Simulation summary

When the reaction TiCpCl3(g) + 2 SiH3CH3(g) → TiSi2(s) + 7/5 CpH(g) + 14/5 H2(g) + 3 HCl(g) is calculated with optB88-vdW//rev-vdW-DF2 (remark: this method missed its lab check, putting depositions too far uphill), the electronic reaction energy is 5.29 eV, the reaction free energy with each gas at 1 bar (200 °C) is 2.64 eV, the reaction free energy with each gas at 1 bar (300 °C) is 2.17 eV and the reaction free energy with each gas at 1 bar (400 °C) is 1.70 eV.

When the gas-phase dissociative electron attachment e⁻ + SnH3(SMe) → SnH3 + SMe⁻ is calculated with B2GP-PLYP-D3(BJ)//ωB97X-D3(BJ) (remark: not checked against measurements), the thermochemical threshold energy at 0 K is 1.18 eV.

When the reaction MoOF4 → MoF4* + O* at a full inhibitor layer of aniline (bound by aniline → C6H6N* + ½ H2; 2.6 per nm²) on bare Mo(110) slab (lateral cell area 1.54 nm², under 10 Pa of gas) is calculated with transition-state theory on optB88-vdW//r²SCAN+rVV10 (remark: not checked against measurements; an unconfirmed saddle; each molecule is taken to wait as the bound ion; its electronic state is in doubt; the adsorbed precursor is ionized, so this holds only at about one per cell; the product can fall back, so it assumes a further step that takes 1 s; with estimated vibrations), the log10 of the net rate per site in s⁻¹, ignoring competing reactions (250 °C) is -5.9, the log10 of the net rate per site in s⁻¹, ignoring competing reactions (400 °C) is -5.3 and the log10 of the net rate per site in s⁻¹, ignoring competing reactions (550 °C) is -6.6.

We ran rev-vdW-DF2 on r²SCAN+rVV10 geometries on one W atom on free-standing graphene with a single C vacancy (remark: not checked against measurements; leaving the opening costs more) and found that its barrier to pass through the sheet from where it lands is 4.15 eV.

We ran DFT (r2SCAN) on substitutional F on the O site in amorphous In-Ga-O (In:Ga = 1:2) (charge -1, as a fluoride ion, with two electrons trapped near it, with F bonded to Ga at 1.85 Å, In at 2.36 Å) (remark: a learned potential made the glass) and found that its highest harmonic wavenumber of the defect's atoms, with the host held is 462 cm-1 and its Bader charge of that F is -0.79 e.

We ran DFT-PBEsol on antipolar orthorhombic Pbca Hf0.5Zr0.5O2 with a tellurium cation fraction of 12.5% (fully relaxed, single Hf14Zr14Te4O64 SQS) (remark: not checked against measurements) and found that its calculated band gap (counting any defect levels) is 2.9 eV.

When the reaction O-H* + WCl5 → O-WCl4* + HCl on amorphous SiO2 with 4.1 OH per nm² (1.45 nm² cell, gas at 10 Pa) is calculated with transition-state theory on r²SCAN+rVV10 (remark: this method missed its lab check on sticking probabilities; a lower path may exist; one patch of a glass that a learned potential made; the saddle may be that of another motion; the slab has a lower form), the Arrhenius activation energy of the reaction from the adsorbed state (250 °C) is 0.58 eV, the log10 of the prefactor of the reaction from the adsorbed state in s⁻¹ (250 °C) is 13.6, the log10 of the rate constant of the reaction from the adsorbed state in s⁻¹ (250 °C) is 8.0, the log10 of the reverse rate constant in s⁻¹ (250 °C) is 11.6 and the log10 of the reaction probability per collision (250 °C) is -0.1.

When the gas-phase ion-pair formation e⁻ + Mn(allyl) → Mn⁺ + allyl⁻ + e⁻ is calculated with B2GP-PLYP-D3(BJ)//ωB97X-D3(BJ) (remark: not checked against measurements), the thermochemical threshold energy at 0 K is 7.86 eV.

We ran r²SCAN-D4//PBE0-D3(BJ) on the gas-phase reaction AsH2(OtBu) → AsH2 + OtBu (remark: not checked against measurements) and found that its bond dissociation enthalpy at 298 K is 252.6 kJ/mol.

We ran PBEsol (partly with r²SCAN force constants) + T-matrix and Boltzmann transport on S on Ge's site in diamond-cubic Ge (Fd-3m) (neutral, 1e20 defects/cm³) (remark: the same calculation in r2SCAN missed its lab check; rough, as its electronic state depends on the k-points; the host's gap nearly or wholly closes in this functional; the force constants are rough) and found that its lattice thermal conductivity at 300 K (with only the defect's mass change) is 46.4 W/(m K) and its lattice thermal conductivity at 300 K (with only the defect's force-constant change) is 29.4 W/(m K).

When MoCl5 adsorbed on a full inhibitor layer of ethanol (bound by EtOH + OH* → C2H5O* + H2O; 5.9 per nm²), less one molecule per cell, on OH-terminated amorphous HfO2 (6.7 OH nm⁻²) (lateral cell area 1.19 nm², under 10 Pa of gas) is calculated with transition-state theory on rev-vdW-DF2//r²SCAN+rVV10 (remark: not checked against measurements; its electronic state is in doubt; one patch of a glass that a learned potential made; the adsorbed precursor has a lower state, perhaps behind a barrier; with estimated vibrations), the log10 of the equilibrium fractional coverage by the intact molecule, ignoring reactions (400 °C) is -8.9.

When the gas-phase oxidative addition Pt(CH3)2(cod) + HI → PtH(CH3)2(cod)I (cod: 1,5-cyclooctadiene) is calculated with transition-state theory with Eckart tunneling on ωB97M-V//ωB97X-D3(BJ) (remark: this method missed its lab check on rates; may be far slower at low pressure), the log10 of the reaction probability per collision (100 °C, high-pressure limit) is -11.7, the log10 of the reaction probability per collision (200 °C, high-pressure limit) is -10.2, the log10 of the reaction probability per collision (300 °C, high-pressure limit) is -9.2 and the log10 of the reaction probability per collision (400 °C, high-pressure limit) is -8.5.